Simulation summary

- bare Mo(110) surface, ordered monolayer of the thiol C7H8S (R-SH → RS* + ½ H2, R = benzyl), 2-molecule cell, 4.77 molecules/nm²: rev-vdW-DF2 average number of bonds between adsorbate and surface, N_b 3 per molecule, avg. bond length, adsorbate S to substrate Mo 2.47 Å
- bare Au(111) surface, ordered monolayer of the phosphonic acid C2H7O3P (R-PO(OH)2 → RPO3H* + ½ H2, R = ethyl), 2-molecule cell, 3.92 molecules/nm²: rev-vdW-DF2 (remark: without the herringbone reconstruction) average number of bonds between adsorbate and surface, N_b 2 per molecule, avg. bond length, adsorbate O to substrate Au 2.31 Å
- (0001)-oriented alpha-quartz SiO2 substrate with 9.7 geminal surface hydroxyls per nm², ordered monolayer of the aminosilane C11H19NSi (O-H* + R-SiMe2(NMe2) → O-SiMe2R* + HNMe2, R = benzyl), 2-molecule cell, 2.44 molecules/nm²: rev-vdW-DF2 average number of bonds between adsorbate and surface, N_b 1 per molecule, avg. bond length, adsorbate Si to substrate O 1.71 Å
- bare rutile SnO2(110), ordered monolayer of the phosphonic acid C6H7O3P (R-PO(OH)2 → RPO3H* + H*, R = phenyl, H* on a surface anion), 2.33 molecules per nm², 1 per cell: rev-vdW-DF2 (remark: sensitive to the slab's thickness; protons moved, so the layer isn't quite the equation's product) average number of bonds between adsorbate and surface, N_b 2 per molecule, avg. bond length, adsorbate O to substrate Sn 2.07 Å
- bare Ni(111), ordered monolayer of the carboxylic acid C3H6O2 (R-COOH → RCOO* + ½ H2, R = ethyl), 5.5 molecules per nm², 2 per cell: rev-vdW-DF2 average number of bonds between adsorbate and surface, N_b 2 per molecule, avg. bond length, adsorbate O to substrate Ni 1.95 Å
- bare Ti(0001), ordered monolayer of the carboxylic acid C7H6O2 (R-COOH → RCOO* + ½ H2, R = phenyl), 4.49 molecules per nm², 2 per cell: rev-vdW-DF2 (remark: r2SCAN+rVV10's magnetism here may be an artefact; a carboxylate has bent over, and binds through its carbon too; without spin, though the layer may be magnetic) average number of bonds between adsorbate and surface, N_b 9 per molecule, avg. bond length, adsorbate O to substrate Ti 2.12 Å, avg. bond length, adsorbate C to substrate Ti 2.39 Å
- bare Ru(0001) surface, ordered monolayer of C6H6O (R-OH → RO* + ½ H2, R = phenyl), 2-molecule cell, 4.54 molecules/nm²: rev-vdW-DF2 average number of bonds between adsorbate and surface, N_b 3 per molecule, avg. bond length, adsorbate O to substrate Ru 2.19 Å, avg. bond length, adsorbate C to substrate Ru 2.35 Å
- bare rutile TiO2(110), ordered monolayer of the carboxylic acid C13H10O2 (R-COOH → RCOO* + H*, R = biphenyl-4-yl, H* on a surface anion), 3.49 molecules per nm², 2 per cell: rev-vdW-DF2 (remark: sensitive to the slab's thickness) average number of bonds between adsorbate and surface, N_b 1.5 per molecule, avg. bond length, adsorbate O to substrate Ti 2.03 Å
- bare Rh(111) surface, ordered monolayer of the thiol C7H8S (R-SH → RS* + ½ H2, R = benzyl), 1-molecule cell, 3.22 molecules/nm²: rev-vdW-DF2 average number of bonds between adsorbate and surface, N_b 3 per molecule, avg. bond length, adsorbate S to substrate Rh 2.49 Å
- bare Nb(110) surface, ordered monolayer of the phosphonic acid C6H7O3P (R-PO(OH)2 → RPO3H* + ½ H2, R = phenyl), 2-molecule cell, 5.21 molecules/nm²: rev-vdW-DF2 (remark: a packing that reacted further is lower, so the layer may not last) average number of bonds between adsorbate and surface, N_b 3 per molecule, avg. bond length, adsorbate O to substrate Nb 2.28 Å
- bare Ta(110) surface, ordered monolayer of the amine C6H7N (R-NH2 → RNH2*, R = phenyl), 2-molecule cell, 5.21 molecules/nm²: rev-vdW-DF2 (remark: not every molecule is bonded to the surface) average number of bonds between adsorbate and surface, N_b 0.5 per molecule, N–Ta adsorption bond length (N of the molecule, Ta of the surface) 2.35 Å